Formula, Method, Remark, "Energy per atom to add ML 1, referenced to strain-free bulk metal (negative if wetting) [eV]", "Δγ for the first monolayer, bulk-metal reference [J/m2]", Average energy per atom to desorb the whole first monolayer as free atoms [eV]
pseudomorphic Ti overlayer on clean cubic TaN(100), RPBE, "the same calculation in r2SCAN+rVV10 missed its lab check on wetting; depends on the slab's thickness, as the crystal is unstable; a layer relaxed to another structure in this method; a soft, vacancy-free slab, unlike the real crystal", -0.18, -0.29, 4.99